Relaxed structures from a DFT study of a neutral Cd atom on Ga's site in H-covered GaP(001)-2×2

They can include metastable forms and reference structures, such as a clean host or a free molecule. Learned potentials proposed many of the starting structures, and made any amorphous part.

A slab (CdGa55H16P64), relaxed in r2SCAN+rVV10 with the first 28 atoms held:
136
Lattice="10.8736 0 0 0 10.8736 0 0 0 32.5" pbc="T T F"
H 0.59 0.59 6
H 6.027 0.59 6
H 2.128 2.128 6
H 7.565 2.128 6
H 4.846 4.846 6
H 10.283 4.846 6
H 0.59 6.027 6
H 6.027 6.027 6
H 2.128 7.565 6
H 7.565 7.565 6
H 4.846 10.283 6
H 10.283 10.283 6
P 1.359 1.359 6.929
P 6.796 1.359 6.929
P 4.078 4.078 6.929
P 9.514 4.078 6.929
P 1.359 6.796 6.929
P 6.796 6.796 6.929
P 4.078 9.514 6.929
P 9.514 9.514 6.929
Ga 2.718 0 8.288
Ga 8.155 0 8.288
Ga 0 2.718 8.288
Ga 5.437 2.718 8.288
Ga 2.718 5.437 8.288
Ga 8.155 5.437 8.288
Ga 0 8.155 8.288
Ga 5.437 8.155 8.288
P 4.071 1.39 9.646
P 9.505 1.394 9.646
P 1.39 4.072 9.646
P 6.831 4.068 9.646
P 4.068 6.831 9.646
P 9.508 6.827 9.646
P 1.394 9.505 9.646
P 6.827 9.508 9.646
Ga 0.028 0.028 10.974
Ga 5.465 0.027 10.987
Ga 2.775 2.776 11.027
Ga 8.213 2.775 11.039
Ga 0.027 5.464 10.988
Ga 5.464 5.465 10.974
Ga 2.776 8.213 11.04
Ga 8.212 8.212 11.027
P 1.393 1.393 12.339
P 6.829 6.83 12.339
P 6.831 1.392 12.358
P 4.127 4.129 12.373
P 9.564 4.128 12.393
P 1.393 6.83 12.358
P 4.128 9.565 12.393
P 9.565 9.564 12.372
Ga 8.199 0.039 13.725
Ga 2.747 0.056 13.725
Ga 0.053 2.745 13.726
Ga 5.476 2.76 13.722
Ga 2.76 5.478 13.725
Ga 8.181 5.491 13.725
Ga 0.039 8.197 13.724
Ga 5.49 8.182 13.726
P 4.106 1.416 15.084
P 9.565 1.389 15.086
P 1.414 4.105 15.084
P 6.825 4.126 15.082
P 4.126 6.828 15.087
P 9.541 6.851 15.084
P 6.853 9.541 15.084
P 1.391 9.565 15.082
Ga 5.48 0.041 16.405
Ga 8.195 2.76 16.411
Ga 0.038 5.476 16.407
Ga 2.759 8.202 16.413
Ga 0.043 0.038 16.475
Ga 2.764 2.766 16.48
Ga 5.473 5.471 16.474
Ga 8.197 8.197 16.481
P 1.407 1.399 17.846
P 6.834 1.402 17.756
P 9.554 4.116 17.754
P 1.397 6.839 17.753
P 6.836 6.828 17.845
P 4.123 9.56 17.753
P 4.115 4.124 17.86
P 9.557 9.556 17.852
Ga 2.812 0.019 19.164
Ga 8.165 0.08 19.16
Ga 5.507 2.723 19.168
Ga 0.011 2.791 19.153
Ga 8.226 5.433 19.163
Ga 2.72 5.525 19.171
Ga 0.072 8.158 19.164
Ga 5.438 8.22 19.151
P 4.173 1.356 20.546
P 9.512 1.457 20.52
P 6.881 4.065 20.527
P 1.338 4.173 20.516
P 9.605 6.771 20.525
P 4.063 6.902 20.533
P 1.466 9.505 20.506
P 6.781 9.598 20.497
Ga 0.065 0.042 21.711
Ga 2.771 2.806 21.746
Ga 5.447 5.457 21.743
Ga 8.182 8.189 21.71
Ga 5.513 0.032 22.018
Ga 8.182 2.747 22.021
Ga 0.04 5.463 22.033
Ga 2.75 8.218 22.035
P 1.39 1.432 23.019
P 6.807 6.848 23.016
P 9.606 9.503 22.98
P 4.136 4.108 23.064
P 6.915 1.321 23.438
P 9.512 4.132 23.48
P 1.409 6.823 23.475
P 4.103 9.6 23.478
Ga 8.461 10.808 24.51
Ga 2.681 0.315 24.61
Ga 0.06 2.556 24.582
Ga 2.994 5.41 24.586
Ga 8.082 5.714 24.605
Ga 5.513 8.014 24.579
Ga 10.712 8.228 24.575
Cd 5.335 2.695 24.832
P 7.491 8.919 25.711
P 0.74 10.187 25.722
P 1.955 3.498 25.782
P 6.194 4.918 25.933
P 10.053 0.854 26.02
P 9.038 7.369 26.042
P 4.581 6.416 26.078
P 3.35 1.876 26.272
H 7.17 9.302 27.034
H 1.535 3.921 27.066
H 1.092 9.862 27.053
H 6.646 4.882 27.274

A slab (CdGa55H16P64, net moment 1 μB), relaxed in r2SCAN+rVV10 with the first 28 atoms held:
136
Lattice="10.8736 0 0 0 10.8736 0 0 0 32.5" pbc="T T F"
H 0.59 0.59 6
H 6.027 0.59 6
H 2.128 2.128 6
H 7.565 2.128 6
H 4.846 4.846 6
H 10.283 4.846 6
H 0.59 6.027 6
H 6.027 6.027 6
H 2.128 7.565 6
H 7.565 7.565 6
H 4.846 10.283 6
H 10.283 10.283 6
P 1.359 1.359 6.929
P 6.796 1.359 6.929
P 4.078 4.078 6.929
P 9.514 4.078 6.929
P 1.359 6.796 6.929
P 6.796 6.796 6.929
P 4.078 9.514 6.929
P 9.514 9.514 6.929
Ga 2.718 0 8.288
Ga 8.155 0 8.288
Ga 0 2.718 8.288
Ga 5.437 2.718 8.288
Ga 2.718 5.437 8.288
Ga 8.155 5.437 8.288
Ga 0 8.155 8.288
Ga 5.437 8.155 8.288
P 4.072 1.39 9.646
P 9.504 1.394 9.645
P 1.39 4.072 9.646
P 6.832 4.066 9.644
P 4.066 6.832 9.645
P 9.509 6.826 9.647
P 1.394 9.504 9.645
P 6.826 9.509 9.646
Ga 0.027 0.027 10.973
Ga 5.464 0.027 10.992
Ga 2.775 2.775 11.028
Ga 8.212 2.774 11.041
Ga 0.027 5.464 10.991
Ga 5.464 5.464 10.969
Ga 2.774 8.213 11.041
Ga 8.211 8.211 11.027
P 1.392 1.392 12.336
P 6.826 6.826 12.334
P 6.83 1.393 12.362
P 4.131 4.13 12.368
P 9.564 4.127 12.396
P 1.393 6.831 12.362
P 4.126 9.564 12.396
P 9.565 9.565 12.37
Ga 8.2 0.037 13.728
Ga 2.743 0.056 13.728
Ga 0.055 2.742 13.728
Ga 5.476 2.766 13.726
Ga 2.766 5.477 13.726
Ga 8.176 5.49 13.726
Ga 0.036 8.199 13.729
Ga 5.489 8.175 13.726
P 4.1 1.424 15.08
P 9.566 1.388 15.089
P 1.424 4.1 15.077
P 6.825 4.129 15.091
P 4.128 6.826 15.093
P 9.531 6.854 15.08
P 6.854 9.53 15.077
P 1.387 9.567 15.087
Ga 5.477 0.037 16.383
Ga 8.198 2.76 16.422
Ga 0.04 5.474 16.383
Ga 2.758 8.2 16.422
Ga 0.039 0.038 16.489
Ga 2.765 2.768 16.495
Ga 5.476 5.475 16.494
Ga 8.191 8.194 16.495
P 6.835 1.377 17.736
P 9.578 4.12 17.741
P 1.377 6.835 17.736
P 4.12 9.578 17.741
P 1.401 1.402 17.861
P 4.12 4.121 17.876
P 6.834 6.835 17.871
P 9.553 9.554 17.865
Ga 2.804 0.012 19.177
Ga 8.157 0.08 19.179
Ga 5.526 2.698 19.166
Ga 0.003 2.797 19.179
Ga 8.255 5.43 19.166
Ga 2.704 5.533 19.167
Ga 0.071 8.15 19.177
Ga 5.424 8.249 19.168
P 9.508 1.447 20.547
P 6.987 3.967 20.451
P 1.346 4.173 20.535
P 3.966 6.989 20.471
P 1.446 9.509 20.524
P 6.782 9.609 20.535
P 4.172 1.347 20.552
P 9.607 6.782 20.552
Ga 0.048 0.033 21.741
Cd 5.485 5.47 21.712
Ga 2.732 2.747 21.761
Ga 8.208 8.223 21.761
Ga 5.487 0.032 22.053
Ga 8.197 2.759 22.061
Ga 0.049 5.468 22.053
Ga 2.734 8.221 22.058
P 1.386 1.383 23.043
P 9.572 9.569 23.044
P 4.047 4.047 23.1
P 6.907 6.908 23.099
P 6.828 1.4 23.511
P 9.555 4.128 23.511
P 1.398 6.833 23.507
P 4.122 9.557 23.508
Ga 2.696 0.262 24.625
Ga 0.107 2.542 24.618
Ga 5.218 2.798 24.649
Ga 2.962 5.388 24.639
Ga 8.157 5.738 24.649
Ga 5.568 7.993 24.639
Ga 10.694 8.259 24.625
Ga 8.414 10.848 24.618
P 6.199 4.757 25.744
P 2.02 3.456 25.815
P 7.499 8.935 25.816
P 0.759 10.197 25.758
P 10.072 0.884 26.065
P 3.574 1.887 26.127
P 4.639 6.317 26.055
P 9.069 7.381 26.128
H 1.628 3.728 27.147
H 6.531 4.426 27.079
H 7.227 9.328 27.148
H 1.096 9.86 27.09

A slab (CdGa55H16P64), relaxed in r2SCAN+rVV10 with the first 28 atoms held:
136
Lattice="10.8736 0 0 0 10.8736 0 0 0 32.5" pbc="T T F"
H 0.59 0.59 6
H 6.027 0.59 6
H 2.128 2.128 6
H 7.565 2.128 6
H 4.846 4.846 6
H 10.283 4.846 6
H 0.59 6.027 6
H 6.027 6.027 6
H 2.128 7.565 6
H 7.565 7.565 6
H 4.846 10.283 6
H 10.283 10.283 6
P 1.359 1.359 6.929
P 6.796 1.359 6.929
P 4.078 4.078 6.929
P 9.514 4.078 6.929
P 1.359 6.796 6.929
P 6.796 6.796 6.929
P 4.078 9.514 6.929
P 9.514 9.514 6.929
Ga 2.718 0 8.288
Ga 8.155 0 8.288
Ga 0 2.718 8.288
Ga 5.437 2.718 8.288
Ga 2.718 5.437 8.288
Ga 8.155 5.437 8.288
Ga 0 8.155 8.288
Ga 5.437 8.155 8.288
P 4.072 1.39 9.647
P 9.506 1.392 9.645
P 1.39 4.072 9.646
P 6.829 4.069 9.644
P 4.069 6.83 9.645
P 9.508 6.827 9.647
P 1.393 9.505 9.645
P 6.827 9.509 9.646
Ga 0.027 0.026 10.977
Ga 5.464 0.027 10.989
Ga 2.774 2.774 11.03
Ga 8.211 2.774 11.034
Ga 0.026 5.462 10.989
Ga 5.463 5.464 10.977
Ga 2.774 8.211 11.037
Ga 8.21 8.211 11.03
P 1.391 1.391 12.342
P 6.828 6.828 12.342
P 6.832 1.395 12.355
P 4.127 4.127 12.376
P 9.56 4.123 12.389
P 1.393 6.829 12.356
P 4.126 9.563 12.39
P 9.564 9.564 12.376
Ga 8.198 0.045 13.726
Ga 2.746 0.05 13.727
Ga 0.046 2.742 13.726
Ga 5.48 2.76 13.726
Ga 2.757 5.477 13.727
Ga 8.18 5.483 13.726
Ga 0.04 8.193 13.727
Ga 5.486 8.182 13.727
P 4.111 1.41 15.08
P 9.564 1.389 15.095
P 1.404 4.105 15.077
P 6.825 4.127 15.093
P 4.123 6.829 15.089
P 9.542 6.841 15.08
P 6.847 9.548 15.077
P 1.392 9.56 15.087
Ga 5.479 0.04 16.415
Ga 8.196 2.761 16.429
Ga 0.035 5.469 16.415
Ga 2.759 8.198 16.426
Ga 0.043 0.032 16.483
Ga 2.758 2.761 16.458
Ga 5.47 5.478 16.483
Ga 8.196 8.198 16.458
P 1.423 1.397 17.836
P 6.833 1.396 17.769
P 4.092 4.119 17.84
P 9.557 4.119 17.774
P 1.395 6.832 17.766
P 6.833 6.86 17.836
P 9.555 9.53 17.841
P 4.121 9.557 17.771
Ga 2.802 0.013 19.179
Ga 8.187 0.064 19.154
Ga 5.494 2.743 19.152
Ga 0.016 2.764 19.154
Ga 2.72 5.512 19.18
Ga 8.208 5.461 19.152
Ga 0.068 8.149 19.179
Ga 5.443 8.232 19.18
P 9.554 1.399 20.479
P 6.834 4.119 20.457
P 1.337 4.164 20.537
P 1.462 9.491 20.533
P 6.789 9.615 20.536
P 4.18 1.351 20.553
P 9.602 6.773 20.553
P 4.053 6.9 20.554
Ga 0.05 0.029 21.723
Ga 5.479 5.473 21.725
Ga 2.753 2.764 21.75
Ga 8.19 8.201 21.75
Ga 2.747 8.207 22.042
Ga 5.492 0.035 22.062
Cd 8.183 2.772 22.094
Ga 0.045 5.461 22.062
P 1.384 1.41 23.049
P 6.849 6.82 23.05
P 9.543 9.569 23.049
P 4.133 4.104 23.05
P 1.406 6.846 23.502
P 4.107 9.547 23.502
P 6.755 1.317 23.634
P 9.636 4.199 23.635
Ga 2.694 0.271 24.612
Ga 2.98 5.408 24.606
Ga 5.546 7.974 24.606
Ga 10.683 8.26 24.612
Ga 0.114 2.559 24.653
Ga 5.24 2.799 24.659
Ga 8.155 5.715 24.659
Ga 8.395 10.84 24.653
P 2.051 3.48 25.792
P 6.195 4.759 25.776
P 7.473 8.903 25.792
P 0.761 10.193 25.757
P 10.08 0.874 26.083
P 3.58 1.911 26.109
P 4.634 6.32 26.064
P 9.042 7.374 26.11
H 1.708 3.845 27.116
H 6.519 4.436 27.115
H 7.108 9.248 27.115
H 1.108 9.846 27.084

A slab (CdGa55H16P64, net moment 0.2 μB), relaxed in r2SCAN+rVV10 with the first 28 atoms held:
136
Lattice="10.8736 0 0 0 10.8736 0 0 0 32.5" pbc="T T F"
H 0.59 0.59 6
H 6.027 0.59 6
H 2.128 2.128 6
H 7.565 2.128 6
H 4.846 4.846 6
H 10.283 4.846 6
H 0.59 6.027 6
H 6.027 6.027 6
H 2.128 7.565 6
H 7.565 7.565 6
H 4.846 10.283 6
H 10.283 10.283 6
P 1.359 1.359 6.929
P 6.796 1.359 6.929
P 4.078 4.078 6.929
P 9.514 4.078 6.929
P 1.359 6.796 6.929
P 6.796 6.796 6.929
P 4.078 9.514 6.929
P 9.514 9.514 6.929
Ga 2.718 0 8.288
Ga 8.155 0 8.288
Ga 0 2.718 8.288
Ga 5.437 2.718 8.288
Ga 2.718 5.437 8.288
Ga 8.155 5.437 8.288
Ga 0 8.155 8.288
Ga 5.437 8.155 8.288
P 4.074 1.391 9.643
P 9.505 1.393 9.648
P 1.39 4.073 9.647
P 6.829 4.066 9.643
P 4.068 6.83 9.647
P 9.509 6.827 9.644
P 1.393 9.505 9.644
P 6.827 9.51 9.647
Ga 0.028 0.024 10.978
Ga 5.465 0.031 10.99
Ga 2.778 2.775 11.027
Ga 8.205 2.771 11.04
Ga 0.024 5.465 10.991
Ga 5.461 5.457 10.976
Ga 2.771 8.212 11.041
Ga 8.211 8.209 11.028
P 1.4 1.389 12.334
P 6.83 6.819 12.333
P 6.829 1.391 12.369
P 4.127 4.126 12.381
P 9.555 4.128 12.388
P 1.389 6.831 12.363
P 4.124 9.571 12.388
P 9.565 9.56 12.376
Ga 8.199 0.033 13.737
Ga 2.748 0.057 13.737
Ga 0.052 2.743 13.705
Ga 5.474 2.758 13.743
Ga 2.755 5.477 13.734
Ga 8.175 5.485 13.736
Ga 0.037 8.195 13.74
Ga 5.488 8.179 13.704
P 4.102 1.413 15.105
P 9.588 1.387 15.074
P 1.39 4.102 15.071
P 6.824 4.126 15.104
P 4.125 6.847 15.073
P 9.536 6.846 15.098
P 6.85 9.513 15.071
P 1.391 9.566 15.097
Ga 5.492 0.017 16.403
Ga 8.213 2.742 16.41
Ga 0.033 5.468 16.424
Ga 2.762 8.2 16.43
Ga 0.042 0.04 16.496
Ga 2.741 2.781 16.481
Ga 5.453 5.491 16.475
Ga 8.191 8.192 16.502
P 6.906 1.323 17.692
P 9.552 4.112 17.779
P 4.044 4.192 17.803
P 1.38 6.85 17.769
P 4.123 9.555 17.779
P 1.406 1.399 17.877
P 6.833 6.825 17.876
P 9.564 9.545 17.877
Ga 8.166 0.073 19.179
Cd 5.504 2.719 19.193
Ga 0.002 2.786 19.192
Ga 8.245 5.447 19.201
Ga 2.709 5.53 19.172
Ga 0.07 8.157 19.19
Ga 5.441 8.225 19.192
Ga 2.792 10.867 19.201
P 1.352 4.166 20.547
P 6.78 9.61 20.55
P 9.493 1.457 20.564
P 6.975 4.126 20.639
P 9.624 6.786 20.573
P 4.063 6.885 20.562
P 1.444 9.485 20.558
P 4.108 1.252 20.659
Ga 0.041 0.04 21.757
Ga 2.739 2.743 21.775
Ga 5.501 5.488 21.775
Ga 8.187 8.201 21.759
Ga 8.214 2.786 22.099
Ga 0.059 5.456 22.073
Ga 2.757 8.197 22.074
Ga 5.471 10.872 22.099
P 4.124 4.112 23.046
P 1.368 1.405 23.084
P 6.827 6.867 23.086
P 9.554 9.555 23.056
P 6.844 1.39 23.512
P 1.406 6.828 23.518
P 9.58 4.12 23.553
P 4.113 9.528 23.553
Ga 2.686 0.255 24.635
Ga 5.265 2.814 24.622
Ga 2.988 5.399 24.633
Ga 8.133 5.702 24.636
Ga 10.696 8.258 24.63
Ga 8.414 10.846 24.644
Ga 0.1 2.537 24.683
Ga 5.54 7.977 24.686
P 2.05 3.474 25.775
P 6.21 4.738 25.759
P 7.477 8.925 25.788
P 0.762 10.183 25.77
P 10.063 0.867 26.098
P 3.614 1.906 26.065
P 4.639 6.292 26.087
P 9.044 7.354 26.075
H 1.737 3.821 27.11
H 6.554 4.39 27.086
H 7.178 9.275 27.125
H 1.099 9.83 27.097

A slab (CdGa55H16P64), relaxed in r2SCAN+rVV10 with the first 28 atoms held:
136
Lattice="10.8736 0 0 0 10.8736 0 0 0 32.5" pbc="T T F"
H 0.59 0.59 6
H 6.027 0.59 6
H 2.128 2.128 6
H 7.565 2.128 6
H 4.846 4.846 6
H 10.283 4.846 6
H 0.59 6.027 6
H 6.027 6.027 6
H 2.128 7.565 6
H 7.565 7.565 6
H 4.846 10.283 6
H 10.283 10.283 6
P 1.359 1.359 6.929
P 6.796 1.359 6.929
P 4.078 4.078 6.929
P 9.514 4.078 6.929
P 1.359 6.796 6.929
P 6.796 6.796 6.929
P 4.078 9.514 6.929
P 9.514 9.514 6.929
Ga 2.718 0 8.288
Ga 8.155 0 8.288
Ga 0 2.718 8.288
Ga 5.437 2.718 8.288
Ga 2.718 5.437 8.288
Ga 8.155 5.437 8.288
Ga 0 8.155 8.288
Ga 5.437 8.155 8.288
P 4.071 1.394 9.642
P 9.508 1.391 9.648
P 1.394 4.071 9.641
P 9.504 6.828 9.642
P 1.391 9.508 9.648
P 6.828 9.504 9.641
P 6.83 4.069 9.651
P 4.069 6.83 9.651
Ga 0.024 0.024 10.988
Ga 5.461 0.024 10.971
Ga 2.774 2.774 11.035
Ga 8.21 2.767 11.046
Ga 0.024 5.461 10.971
Ga 5.461 5.461 10.989
Ga 2.767 8.21 11.046
Ga 8.202 8.202 11.035
P 6.827 1.367 12.347
P 1.367 6.827 12.347
P 1.393 1.393 12.352
P 4.124 4.124 12.39
P 9.584 4.123 12.379
P 6.826 6.826 12.358
P 4.123 9.584 12.379
P 9.557 9.557 12.384
Ga 8.188 0.029 13.742
Ga 2.745 0.053 13.743
Ga 0.053 2.744 13.743
Ga 5.491 2.738 13.721
Ga 2.739 5.492 13.721
Ga 8.194 5.463 13.721
Ga 0.028 8.188 13.742
Ga 5.462 8.193 13.721
P 6.889 4.055 15.03
P 4.055 6.889 15.032
P 4.104 1.415 15.108
P 9.573 1.372 15.105
P 1.414 4.104 15.107
P 9.53 6.841 15.108
P 6.84 9.53 15.107
P 1.372 9.573 15.103
Ga 5.471 0.033 16.435
Ga 8.201 2.746 16.418
Ga 0.034 5.47 16.435
Ga 2.745 8.202 16.418
Ga 0.034 0.033 16.497
Ga 2.75 2.752 16.516
Cd 5.471 5.469 16.514
Ga 8.196 8.197 16.516
P 6.828 1.4 17.784
P 9.544 4.116 17.788
P 1.4 6.828 17.784
P 4.115 9.544 17.788
P 1.383 1.383 17.89
P 9.561 9.561 17.894
P 4.036 4.035 17.991
P 6.909 6.908 17.986
Ga 8.151 0.08 19.196
Ga 5.49 2.69 19.222
Ga 10.865 2.792 19.197
Ga 2.697 5.496 19.222
Ga 8.252 5.455 19.222
Ga 0.074 8.145 19.197
Ga 5.449 8.246 19.222
Ga 2.797 10.871 19.197
P 4.169 1.311 20.603
P 9.489 1.455 20.574
P 6.888 4.056 20.556
P 1.314 4.166 20.588
P 9.633 6.775 20.603
P 4.053 6.891 20.571
P 1.451 9.493 20.559
P 6.778 9.63 20.588
Ga 0.039 0.032 21.759
Ga 2.747 2.755 21.764
Ga 5.476 5.468 21.756
Ga 8.19 8.198 21.764
Ga 5.483 0.025 22.112
Ga 8.177 2.768 22.081
Ga 0.046 5.462 22.112
Ga 2.747 8.198 22.081
P 1.392 1.392 23.064
P 4.114 4.114 23.058
P 6.831 6.831 23.058
P 9.553 9.553 23.064
P 6.835 1.402 23.535
P 9.542 4.11 23.535
P 1.402 6.835 23.535
P 4.11 9.543 23.535
Ga 2.686 0.253 24.645
Ga 0.099 2.533 24.645
Ga 5.254 2.824 24.643
Ga 2.978 5.407 24.644
Ga 8.121 5.692 24.643
Ga 5.538 7.967 24.644
Ga 10.693 8.26 24.645
Ga 8.413 10.847 24.645
P 2.029 3.48 25.761
P 6.197 4.748 25.768
P 7.465 8.917 25.761
P 0.761 10.184 25.77
P 10.068 0.878 26.079
P 3.596 1.913 26.07
P 4.632 6.314 26.077
P 9.032 7.35 26.07
H 1.693 3.817 27.093
H 6.537 4.409 27.098
H 7.128 9.253 27.093
H 1.098 9.847 27.101

A slab (CdGa55H16P64), relaxed in r2SCAN+rVV10 with the first 28 atoms held:
136
Lattice="10.8736 0 0 0 10.8736 0 0 0 32.5" pbc="T T F"
H 0.59 0.59 6
H 6.027 0.59 6
H 2.128 2.128 6
H 7.565 2.128 6
H 4.846 4.846 6
H 10.283 4.846 6
H 0.59 6.027 6
H 6.027 6.027 6
H 2.128 7.565 6
H 7.565 7.565 6
H 4.846 10.283 6
H 10.283 10.283 6
P 1.359 1.359 6.929
P 6.796 1.359 6.929
P 4.078 4.078 6.929
P 9.514 4.078 6.929
P 1.359 6.796 6.929
P 6.796 6.796 6.929
P 4.078 9.514 6.929
P 9.514 9.514 6.929
Ga 2.718 0 8.288
Ga 8.155 0 8.288
Ga 0 2.718 8.288
Ga 5.437 2.718 8.288
Ga 2.718 5.437 8.288
Ga 8.155 5.437 8.288
Ga 0 8.155 8.288
Ga 5.437 8.155 8.288
P 4.08 1.386 9.642
P 1.382 4.076 9.641
P 4.067 6.831 9.648
P 9.513 6.819 9.641
P 1.395 9.504 9.648
P 6.822 9.517 9.641
P 9.506 1.393 9.651
P 6.83 4.069 9.651
Ga 0.027 0.022 10.984
Ga 5.467 0.03 11.003
Ga 2.77 2.77 11.005
Ga 0.019 5.456 11.002
Ga 5.459 5.464 10.984
Ga 2.771 8.208 11.049
Ga 8.207 8.207 11.005
Ga 8.208 2.772 11.051
P 1.413 1.389 12.326
P 6.825 6.85 12.326
P 6.829 1.392 12.38
P 4.101 4.124 12.359
P 9.56 4.123 12.412
P 1.388 6.825 12.372
P 9.561 9.538 12.359
P 4.127 9.564 12.404
Ga 8.214 0.017 13.725
Ga 2.745 0.053 13.742
Ga 0.067 2.72 13.723
Ga 5.453 2.776 13.725
Ga 2.753 5.467 13.743
Ga 8.157 5.504 13.723
Ga 0.03 8.189 13.743
Ga 5.489 8.181 13.743
P 9.639 1.308 15.032
P 6.745 4.202 15.03
P 4.104 1.413 15.109
P 1.405 4.096 15.107
P 4.11 6.836 15.105
P 9.533 6.842 15.108
P 1.399 9.547 15.103
P 6.849 9.541 15.107
Ga 5.461 0.024 16.443
Cd 8.192 2.756 16.428
Ga 0.043 5.479 16.442
Ga 2.755 8.193 16.436
Ga 0.047 0.021 16.488
Ga 2.755 2.757 16.51
Ga 5.459 5.482 16.488
Ga 8.192 8.194 16.51
P 1.405 6.842 17.792
P 4.102 9.54 17.797
P 6.758 1.321 17.867
P 1.39 1.396 17.885
P 4.118 4.112 17.889
P 9.624 4.188 17.872
P 6.832 6.827 17.885
P 9.549 9.555 17.889
Ga 2.789 0.009 19.201
Ga 8.138 0.056 19.22
Ga 5.486 2.696 19.22
Ga 0.017 2.804 19.22
Ga 2.723 5.507 19.2
Ga 8.246 5.46 19.221
Ga 0.064 8.154 19.2
Ga 5.44 8.22 19.201
P 4.147 1.335 20.604
P 9.491 1.454 20.569
P 6.887 4.057 20.554
P 1.363 4.17 20.589
P 9.61 6.798 20.604
P 4.057 6.887 20.575
P 1.447 9.497 20.561
P 6.775 9.581 20.589
Ga 0.035 0.036 21.764
Ga 2.75 2.758 21.802
Ga 5.48 5.464 21.764
Ga 8.187 8.195 21.802
Ga 5.478 0.021 22.088
Ga 8.181 2.765 22.077
Ga 0.05 5.466 22.088
Ga 2.744 8.202 22.079
P 1.383 1.393 23.076
P 4.125 4.115 23.077
P 6.829 6.82 23.076
P 9.552 9.562 23.077
P 6.833 1.395 23.526
P 9.55 4.113 23.526
P 1.399 6.836 23.531
P 4.109 9.546 23.532
Ga 2.684 0.253 24.65
Ga 5.537 7.967 24.65
Ga 10.693 8.262 24.649
Ga 0.094 2.535 24.654
Ga 5.261 2.82 24.654
Ga 2.979 5.409 24.65
Ga 8.126 5.685 24.654
Ga 8.411 10.852 24.655
P 2.029 3.481 25.766
P 6.202 4.744 25.783
P 7.465 8.917 25.767
P 0.758 10.188 25.779
P 10.064 0.882 26.092
P 3.595 1.912 26.075
P 4.634 6.312 26.086
P 9.034 7.351 26.075
H 1.697 3.818 27.099
H 6.535 4.411 27.116
H 7.127 9.249 27.099
H 1.096 9.851 27.11

A slab (CdGa55H16P64), relaxed in r2SCAN+rVV10 with the first 28 atoms held:
136
Lattice="10.8736 0 0 0 10.8736 0 0 0 32.5" pbc="T T F"
H 0.59 0.59 6
H 6.027 0.59 6
H 2.128 2.128 6
H 7.565 2.128 6
H 4.846 4.846 6
H 10.283 4.846 6
H 0.59 6.027 6
H 6.027 6.027 6
H 2.128 7.565 6
H 7.565 7.565 6
H 4.846 10.283 6
H 10.283 10.283 6
P 1.359 1.359 6.929
P 6.796 1.359 6.929
P 4.078 4.078 6.929
P 9.514 4.078 6.929
P 1.359 6.796 6.929
P 6.796 6.796 6.929
P 4.078 9.514 6.929
P 9.514 9.514 6.929
Ga 2.718 0 8.288
Ga 8.155 0 8.288
Ga 0 2.718 8.288
Ga 5.437 2.718 8.288
Ga 2.718 5.437 8.288
Ga 8.155 5.437 8.288
Ga 0 8.155 8.288
Ga 5.437 8.155 8.288
P 9.524 1.388 9.636
P 1.37 4.078 9.637
P 4.063 6.848 9.635
P 6.828 9.492 9.635
P 4.076 1.386 9.655
P 6.828 4.071 9.654
P 9.512 6.822 9.652
P 1.391 9.51 9.653
Ga 0.025 0.023 10.994
Ga 5.478 0.007 10.986
Ga 8.214 2.748 11.031
Ga 2.755 2.782 11.02
Ga 0.017 5.456 11.008
Ga 5.436 5.472 10.97
Ga 8.202 8.198 11.038
Ga 2.766 8.209 11.052
P 6.895 1.313 12.303
P 4.055 4.191 12.319
P 1.391 1.391 12.361
P 9.548 4.117 12.41
P 1.372 6.838 12.38
P 6.818 6.82 12.358
P 9.571 9.541 12.389
P 4.121 9.564 12.41
Ga 8.198 0.017 13.727
Ga 0.042 2.738 13.75
Ga 2.741 5.476 13.729
Ga 0.029 8.187 13.748
Ga 5.478 8.174 13.748
Ga 2.727 0.038 13.76
Cd 5.469 2.742 13.754
Ga 8.178 5.49 13.757
P 9.547 1.383 15.112
P 1.409 4.094 15.112
P 4.118 6.814 15.114
P 9.54 6.852 15.123
P 1.367 9.547 15.122
P 6.837 9.538 15.112
P 4.015 1.331 15.211
P 6.888 4.202 15.206
Ga 0.031 5.458 16.438
Ga 2.753 8.184 16.444
Ga 0.021 0.035 16.508
Ga 5.445 0.005 16.461
Ga 2.723 2.734 16.538
Ga 8.203 2.767 16.463
Ga 5.478 5.489 16.532
Ga 8.177 8.194 16.513
P 6.823 1.388 17.786
P 9.567 4.109 17.823
P 1.388 6.823 17.792
P 4.106 9.518 17.825
P 1.36 1.388 17.923
P 4.104 4.11 17.893
P 6.824 6.851 17.922
P 9.539 9.549 17.896
Ga 8.143 0.075 19.204
Ga 5.498 2.709 19.196
Ga 10.861 2.781 19.24
Ga 8.224 5.437 19.205
Ga 2.714 5.504 19.206
Ga 0.061 8.146 19.199
Ga 5.425 8.217 19.241
Ga 2.781 10.868 19.206
P 4.164 1.332 20.574
P 9.473 1.445 20.591
P 6.879 4.052 20.56
P 1.34 4.166 20.577
P 9.603 6.772 20.579
P 4.042 6.875 20.593
P 1.438 9.486 20.565
P 6.771 9.609 20.576
Ga 0.029 0.024 21.769
Ga 2.749 2.751 21.771
Ga 5.469 5.456 21.771
Ga 8.182 8.192 21.769
Ga 5.473 0.027 22.089
Ga 8.165 2.761 22.09
Ga 0.039 5.46 22.087
Ga 2.732 8.195 22.089
P 1.387 1.388 23.06
P 4.111 4.102 23.07
P 6.825 6.826 23.06
P 9.543 9.543 23.068
P 6.82 1.393 23.532
P 9.54 4.11 23.523
P 1.385 6.827 23.53
P 4.103 9.547 23.524
Ga 2.678 0.25 24.645
Ga 0.093 2.531 24.64
Ga 2.966 5.4 24.644
Ga 8.116 5.688 24.644
Ga 5.53 7.967 24.64
Ga 10.682 8.252 24.65
Ga 8.401 10.839 24.644
Ga 5.246 2.814 24.656
P 2.018 3.475 25.761
P 6.191 4.744 25.766
P 7.455 8.913 25.761
P 0.752 10.18 25.765
P 10.058 0.876 26.069
P 3.583 1.906 26.076
P 4.622 6.313 26.069
P 9.022 7.345 26.073
H 1.678 3.812 27.092
H 6.53 4.417 27.1
H 7.115 9.248 27.092
H 1.089 9.849 27.097
